Computed values

orthorhombic Y4GaAs5 [Imm2] by DFT (PBEsol) => shear modulus (Hill average) 4.52 GPa, Young's modulus (Hill average) 13.08 GPa, Poisson's ratio (Hill average) 0.449, longitudinal speed of sound in a polycrystal 3.345 km/s, transverse speed of sound in a polycrystal 1.018 km/s
CaMg3Se4 [Pm-3m] by PET-OMAD-S (machine-learned potential) => shear modulus (Hill average) 38.73 GPa, Young's modulus (Hill average) 96.11 GPa, highest zone-centre vibration of the computed cell 265.7 cm⁻¹, energy of mixing from MgSe and CaSe in the Fm-3m structure 44.19 meV/atom, Poisson's ratio (Hill average) 0.241, longitudinal speed of sound in a polycrystal 5.252 km/s
monoclinic Ag2Al2Se3S [C2] by PET-OMAD-S (machine-learned potential) => shear modulus (Hill average) 16.23 GPa, Young's modulus (Hill average) 43.38 GPa, highest zone-centre vibration of the computed cell 408.3 cm⁻¹, energy of mixing from AgAlSe2 and AgAlS2 in the I-42d structure 1.963 meV/atom, Poisson's ratio (Hill average) 0.336, longitudinal speed of sound in a polycrystal 3.686 km/s
orthorhombic Ga2Al3N5 [Imm2] by PET-OMat-S (machine-learned potential) => shear modulus (Hill average) 117.1 GPa, Young's modulus (Hill average) 289.3 GPa, Poisson's ratio (Hill average) 0.236, Vickers hardness (empirical estimate) 17.68 GPa, longitudinal speed of sound in a polycrystal 8.819 km/s, transverse speed of sound in a polycrystal 5.187 km/s
tetragonal CaPtAl [P4/nmm] by PET-MAD-S 1.6 (machine-learned potential) => shear modulus (Hill average) 28.16 GPa, Young's modulus (Hill average) 74.25 GPa, elastic constant C11 105.3 GPa, elastic constant C12 43.31 GPa, elastic constant C13 56.30 GPa, elastic constant C33 90.37 GPa
tetragonal MgCdPb2P4 [I-4] by DFT (PBEsol) => shear modulus (Hill average) 23.18 GPa, Young's modulus (Hill average) 60.95 GPa, elastic constant C11 73.25 GPa, elastic constant C12 45.78 GPa, elastic constant C13 44.95 GPa, elastic constant C33 75.06 GPa
tetragonal Mg2Os2P [P4/mbm] by PET-OMat-S (machine-learned potential) => shear modulus (Hill average) 49.82 GPa, Young's modulus (Hill average) 134.0 GPa, elastic constant C11 267.6 GPa, elastic constant C12 219.2 GPa, elastic constant C13 52.52 GPa, elastic constant C33 198.4 GPa
Ti3MoRu2 [Cmmm] by PET-OMAD-S (machine-learned potential) => shear modulus (Hill average) 67.60 GPa, Young's modulus (Hill average) 181.2 GPa, Poisson's ratio (Hill average) 0.340, longitudinal speed of sound in a polycrystal 5.748 km/s, transverse speed of sound in a polycrystal 2.827 km/s, elastic Debye temperature 388.0 K
tetragonal Ga3BP4 [P-4m2] by MACE-MPA-0+D3(BJ) (machine-learned potential) => shear modulus (Hill average) 44.21 GPa, Young's modulus (Hill average) 114.8 GPa, elastic constant C11 153.6 GPa, elastic constant C12 41.04 GPa, elastic constant C13 79.46 GPa, elastic constant C33 153.2 GPa
monoclinic InGaS2Se [Cm] by MACE-MPA-0 (machine-learned potential) => shear modulus (Hill average) 13.73 GPa, Young's modulus (Hill average) 35.05 GPa, Poisson's ratio (Hill average) 0.276, longitudinal speed of sound in a polycrystal 3.292 km/s, transverse speed of sound in a polycrystal 1.830 km/s, elastic Debye temperature 203.4 K
cubic Pb2AlNbO6 [Fm-3m] by SevenNet-l3i5 (machine-learned potential) => shear modulus (Hill average) 78.25 GPa, Young's modulus (Hill average) 203.4 GPa, elastic constant C11 253.2 GPa, elastic constant C12 127.0 GPa, elastic constant C44 90.38 GPa, Poisson's ratio (Hill average) 0.299
tetragonal Pt2AuAl [P4/mmm] by MACE-MPA-0 (machine-learned potential) => shear modulus (Hill average) 65.16 GPa, Young's modulus (Hill average) 176.5 GPa, elastic constant C11 268.7 GPa, elastic constant C12 163.2 GPa, elastic constant C13 174.2 GPa, elastic constant C33 260.0 GPa
RuPt4 [R-3m] by MACE-MPA-0 (machine-learned potential) => shear modulus (Hill average) 78.69 GPa, Young's modulus (Hill average) 215.3 GPa, elastic constant C11 423.6 GPa, elastic constant C12 220.2 GPa, elastic constant C13 188.3 GPa, elastic constant C33 407.0 GPa
tetragonal WNbSi4 [P4/nmm] by PET-OMat-S (machine-learned potential) => shear modulus (Hill average) 136.0 GPa, Young's modulus (Hill average) 328.1 GPa, elastic constant C11 298.1 GPa, elastic constant C12 151.3 GPa, elastic constant C13 93.76 GPa, elastic constant C33 404.6 GPa
Sc6SiGeC2 [Fm-3m] by SevenNet-0 (machine-learned potential) => shear modulus (Hill average) 35.31 GPa, Young's modulus (Hill average) 94.71 GPa, highest zone-centre vibration of the computed cell 569.3 cm⁻¹, energy of mixing from Sc3SiC and Sc3GeC in the Pm-3m structure -3.613 meV/atom, Poisson's ratio (Hill average) 0.341, longitudinal speed of sound in a polycrystal 6.191 km/s
Ca3InN [Pm-3m] by SevenNet-l3i5 (machine-learned potential) => shear modulus (Hill average) 29.54 GPa, Young's modulus (Hill average) 74.48 GPa, elastic constant C11 92.25 GPa, elastic constant C12 31.72 GPa, elastic constant C44 29.06 GPa, Poisson's ratio (Hill average) 0.261